r2SCAN predicts that 119Sn Mössbauer spectroscopy of Sc3SnB (Pm-3m) has a δIS (Sn, rel. to CaSnO3 or SnO2) of 1.66 mm/s and a quadrupolar splitting for Sn of 0.00 mm/s.